the reaction CH3CO* → CH3C* + O* on Rh(100) was studied in r²SCAN+rVV10//rev-vdW-DF2 (remark: not checked against measurements), where its reaction energy with each species adsorbed separately equals -0.13 eV.
Within optB88-vdW//rev-vdW-DF2, the H-elimination step cyclo[CH(O)CHCHCHCHCH]* → cyclo[CCHCHCH(O)CHCH]* + H* on an Ir(100) slab (remark: not checked against measurements) is found to have a reaction energy with each species adsorbed separately of 0.03 eV.
Within optB88-vdW//rev-vdW-DF2, W(CH3)Br4* + H* → WBr4* + CH4* on W(110) (remark: this method puts whole depositions too far uphill) is found to have a reaction energy with each species adsorbed separately of -0.15 eV.
Within rev-vdW-DF2, the splitting of surface-bound SiH2Cl2 into adsorbed SiH2Cl and one chlorine adatom on the silicon-terminated (112) face of tetragonal WSi2 precovered with 18.5 tungsten atoms per square nanometer (surface cell area 1.24 nm²) (remark: not checked against measurements; the surface itself rearranges; an adsorbed state may be short-lived; it may split as it lands; the layer is metastable) is found to have a reaction energy with each species adsorbed separately of -1.18 eV.
Within RPBE//rev-vdW-DF2, the reaction HCHO* → CH2* + O* on Hf/N-terminated HfN(100) (remark: not checked against measurements) is found to have a reaction energy with each species adsorbed separately of -0.28 eV.
Within rev-vdW-DF2, the reaction HCHO* → CH2* + O* on Si-terminated HfSi(210) (axes b < c < a) (remark: not checked against measurements) is found to have a reaction energy with each species adsorbed separately of -1.64 eV.
the reaction ScCp2* + H* → Sc(Cp)* + CpH* on Sc/Si-terminated ScSi(010) (axes c < a < b) was studied in rev-vdW-DF2 (remark: this method puts whole depositions too far uphill), where its reaction energy with each species adsorbed separately equals 1.84 eV.
Within r²SCAN+rVV10//rev-vdW-DF2, the reaction AlH2(Cp)* → AlH2* + (Cp)* on Al-terminated D023-ZrAl3(110) (remark: this method puts whole depositions too far uphill) is found to have a reaction energy with each species adsorbed separately of 0.46 eV.